crystal  symmetry  functional  binding energy of a hydrogen-like donor [meV]  orbital radius of a hydrogen-like donor [Å]  static permittivity that screens a point charge
SrEr2O4  Pnma  DFT-r2SCAN  56.5  7.3  17.4
AgInTeSe  Cc  r2SCAN+rVV10  5.8  103.1  12.0
Hg2GeTe4  I-4  r2SCAN+rVV10  2.4  156.2  18.9
Mg3HgS4  P-43m  r2SCAN+rVV10  51.9  16.7  8.4
chalcopyrite lithium gallium telluride  -  r2SCAN+rVV10  118.4  6.7  9.0
cadmium silicon phosphide  I-42d  DFT-r2SCAN  35.2  16.8  12.1
chalcopyrite BeGeAs2  -  DFT-r2SCAN  29.8  19.6  12.2
wurtzite zinc telluride  -  r2SCAN+rVV10  16.3  43.8  10.0
Zn3TeSe2  Cc  r2SCAN+rVV10  17.7  41.3  9.8
MgZn4S5  I-4  DFT-r2SCAN  50.2  17.8  8.0
SrWN3  P1  DFT-r2SCAN  127.6  3.37  16.3
Ca4HfN4  P-1  DFT-r2SCAN  38.5  13.6  13.7
CaLu2O4  Pnma  DFT-r2SCAN  30.8  8.9  25.6
Ca2Ga2S5  P-3m1  r2SCAN+rVV10  43.7  17.5  9.5
Zn2TeSe  R3m  r2SCAN+rVV10  17.8  39.8  10.1
Ba5Hf4S13  I4/mmm  r2SCAN+rVV10  4.6  31.4  46.7
Sn7SiO16  Immm  DFT-r2SCAN  22.3  24.4  13.2
MgCdO2  R-3m  DFT-r2SCAN  20.4  24.3  14.4
wurtzite zinc sulfide  P6_3mc  DFT-r2SCAN  41.7  20.5  8.4
Ga4Al2O9  C2/m  DFT-r2SCAN  54.9  13.0  10.0
CaAg2Se2  P-3m1  r2SCAN+rVV10  10.7  47.6  14.1
SrCdO2  P4/mmm  DFT-r2SCAN  1.2  125.7  47.9
2H-zinc selenide  -  DFT-r2SCAN  21.7  35.8  9.3
ZrSnO4  P2/c  DFT-r2SCAN  58.2  6.7  18.1